First-principles data

the reaction Ni(iPr-amd)2* → Ni(iPr-amd)* + iPr-amd* on Ni/Si-terminated NiSi(010) (axes b < a < c), iPr-amd: N,N'-diisopropylacetamidinate; r2SCAN+rVV10//rev-vdW-DF2 (remark: the same calculation in rev-vdW-DF2 missed its lab check; the surface itself rearranges); activation energy from the adsorbed reactant: 0.32 eV
the reaction CO2* → CO* + O* on Al/Cu-terminated η2-CuAl(001) (axes b < c < a); optB88-vdW//rev-vdW-DF2 (remark: the same calculation in rev-vdW-DF2 missed its lab check); activation energy from the adsorbed reactant: 0.81 eV; energy of the activated complex relative to the reactant in the gas phase: -0.90 eV
elementary step RhCl(CO)$_2$* → RhCl(CO)* + CO* on Rh(211) at an Si precoverage of 3.7 nm⁻², 1.07 nm² cell; r2SCAN+rVV10//rev-vdW-DF2 (remark: the same calculation in rev-vdW-DF2 missed its lab check on clean surfaces' barriers; a bond is so stretched that an adsorbate may be little more than its pieces; a ligand is bound by another atom than usual; an adsorbed state may be short-lived; it may split as it lands; the slab's lower magnetic state isn't used); activation energy from the adsorbed reactant: 0.06 eV
the reaction Mo(CH2CHCH2)Cp(CO)2* → Mo(CH2CHCH2)(CO)2* + (Cp)* on Mo(321) precovered with 10.8 H per nm², 1.67 nm² cell; optB88-vdW//rev-vdW-DF2 (remark: the same calculation in rev-vdW-DF2 missed its lab check on clean surfaces' barriers; an adsorbate's ring lies on the surface, and has nearly left its metal; the barrier may be too high, as the path starts above the reactants' lowest state); activation energy from the adsorbed reactant: 0.26 eV